crystal  symmetry  theory  result
Ba11InAs9  Iba2, No. 45  r²SCAN+rVV10  m*h,a 0.32 m_e; effective mass of holes in the b direction 0.87 m_e; hole mass parallel to the c-axis 1.0 m_e
Zn2FeSbO6  R3, No. 146  r²SCAN+U  in-plane (ab) hole effective mass 2.8 m_e; hole mass parallel to the c-axis 6.3 m_e
monoclinic tridymite (SiO2)  Cc  r²SCAN  mh* (9° from a) 3.8 m_e; hole effective mass at 9° from the normal to the ab plane 8.7 m_e; effective mass of holes in the b direction 9.4 m_e
Cs2SrPuO4  P2/m, No. 10  r²SCAN  hole mass along an axis tilted 6° from [10−1] 6.1 m_e